Simulation summary

formula & symmetry & case & functional & magnetic moment per atom [μB/atom] \\
\hline
BaVNiP2 & I-4m2 & -1% biaxial strain in the (001) plane & OFR2 & 0.21 \\
EuPt2C & P6222 & - & PBE+U & 1.75 \\
Mn$_3$B$_4$ & Immm, No. 71 & +1% biaxial strain in the (010) plane & DFT (r2SCAN) & 0.96 \\
TiCl3 & - & sheet & DFT (PBEsol) & 0.25 \\
VTiHfS$_6$ & P3m1, No. 156 & on the lattice of HfTiVSe6 & rev-vdW-DF2 & 0.11 \\
HfVF6 & Fm-3m & - & DFT (r2SCAN) & 0.38 \\
Mn$_3$W$_5$ & I4/mmm, No. 139 & - & hybrid DFT (HSE06) & 0.66 \\
PrAgAl₃ & No. 107 & (100) biaxial strain, ε = +0.75% & BEEF-vdW & 0.47 \\